Calculated properties

## one Cr atom on free-standing monolayer h-BN with a single B vacancy, at 2% biaxial tension
rev-vdW-DF2 on r2SCAN+rVV10 geometries results
remark: the same calculation in r2SCAN+rVV10 missed its lab check
most favourable site energy, adatom on the perfect sheet taken as zero: -9.19 eV
energy difference between the penetration transition state and an adatom on the pristine sheet, positive if the transition state is higher: -8.09 eV

## one Au atom on free-standing monolayer 1T-HfSe2 with one Se vacancy in the upper face
HSE06+rVV10 on r2SCAN+rVV10 geometries results
remark: the same calculation in r2SCAN+rVV10 missed its lab check
energy difference between the penetration transition state and an adatom on the pristine sheet, positive if the transition state is higher: 0.69 eV

## one Na atom on suspended graphene with a C mono-vacancy under 2% tensile biaxial strain
r2SCAN+rVV10 results
remark: this method missed its lab check; the saddle is unconfirmed
energy difference between the penetration transition state and an adatom on the pristine sheet, positive if the transition state is higher: 3.81 eV

## one S atom on freestanding O-doped porous graphene (one C₆ ring removed, O substituting for the 6 rim atoms)
r2SCAN+rVV10 results
remark: barely checked against measurements
energy of the most stable site referenced to the pristine-sheet adatom: -1.26 eV